DFT results

hexagonal HfC (hafnium carbide) (P63/mmc, hexagonal) by GGA-PBE -> lattice constant a 3.263 angstrom, c lattice constant 5.758 angstrom, theoretical density 11.92 g/cm³, average nearest-neighbour interatomic distance 2.371 angstrom [experiment: HfC (cubic, Fm-3m): density 12.76 g/cm³ (theoretical density)]
SnBr2, sheet by HSE -> ionization potential 6.93 eV
rock-salt BaTe by r²SCAN (remark: without LO-TO splitting) -> highest-frequency Γ mode without LO–TO splitting 94 1/cm
monoclinic In2Ge2O7, uniaxial strain ∥ [001]: -0.5% by GGA-PBEsol -> min. optical phonon freq. at Γ (imag. as negative) -66.54 1/cm
monoclinic WMoO6 (tungsten molybdenum oxide) (P21, monoclinic), uniaxial strain ∥ [100]: +2.25%, transverse dimensions constant by r²SCAN -> strain energy 2.221 meV/atom, stress along the uniaxial loading direction (positive for tension) 2.571 GPa
hexagonal CdMgS2 (cadmium magnesium sulfide) (P-6m2, hexagonal) by rSCAN -> calculated smallest valence-to-conduction band gap at the same k-point 1.542 eV
rhombohedral In4TeSeS2 (R3m, rhombohedral), applied [1-100]–[0001] shear of +1.12% by LDA -> strain energy 0.126 meV/atom, tangential stress 0.126 GPa
calcite-type CoCO3 by LDA+U -> largest atomic spin magnetic moment 2.630 μB